Within r²SCAN, Zn0.7Ga0.15Si0.15O1.22 glass (remark: a learned potential made the glass) is found to have a static dielectric constant ε0 of 10.849. Al0.72Ti0.15Te0.13O1.64 glass was studied in r2SCAN+rVV10 (remark: a learned potential made the glass; this method failed its lab check; its conductivities tend to be low), where its thermal conductivity at 600 K from Allen-Feldman theory equals 1.40 W/mK. Within r2SCAN+rVV10, Se-Sb-Si glass (30 at.% Sb and 10 at.% Si, balance Se) (remark: a learned potential made the glass) is found to have a volumetric mass density of 4.677 g/cc, a Young's modulus of 18.399 GPa, an average CN of 2.573, an avg. bond length of 2.545 angstrom and an energy of formation from the elements of -0.247 eV per atom. Within r2SCAN+rVV10, Zn0.49Zr0.28Ga0.16Sn0.07O1.43 glass (remark: a learned potential made the glass) is found to have an electronic dielectric constant of 4.22 and a static dielectric constant ε0 of 17.6.